Computed values

[r2SCAN meta-GGA] xenotime-type LuAsO₄: magnetic moment per atom = 0.00 μB/atom
[r2SCAN+U] Li₂FeF₄ in C2 (remark: the magnetic order is undecided): magnetic moment per atom = 0.57 μB/atom
[r2SCAN meta-GGA] Cu3Fe5S9 in P1: magnetic moment per atom = 0.00 μB/atom
[r2SCAN meta-GGA] NiBe₈ in I4/mmm: magnetic moment per atom = 0.00 μB/atom
[DFT (PBE)] ScTi₃H₆ in R-3m: magnetic moment per atom = 0.00 μB/atom
[DFT (PBE)] SbAsO₃ in P2₁3: magnetic moment per atom = 0.00 μB/atom
[r2SCAN meta-GGA] Ti₂O(PO₄)₂ in I4/mmm: magnetic moment per atom = 0.00 μB/atom
[r2SCAN+U] CsCoF3 in R-3m: magnetic moment per atom = 0.00 μB/atom
[r2SCAN meta-GGA] Nb₄BC₄ in P3m1: magnetic moment per atom = 0.00 μB/atom
[r2SCAN meta-GGA] Ti₅AuN₂ in Cmmm: magnetic moment per atom = 0.00 μB/atom
[DFT (PBE)] HfTa₂Ni₂Si₃ in Cmcm: magnetic moment per atom = 0.00 μB/atom
[r2SCAN meta-GGA] Ag₄IrO₄ in I4/m: magnetic moment per atom = 0.00 μB/atom
[r2SCAN+U] Fe₃(PO₄)₂Cl₃ in P-1: magnetic moment per atom = 0.00 μB/atom
[optB86b-vdW] Au₄P₂S₆ in C2/m: magnetic moment per atom = 0.00 μB/atom
[r2SCAN meta-GGA] Li₂OsNbO₆ in Pc: magnetic moment per atom = 0.00 μB/atom
[r2SCAN+U+rVV10] Cs3Fe2Cl7F2 in C2: magnetic moment per atom = 0.00 μB/atom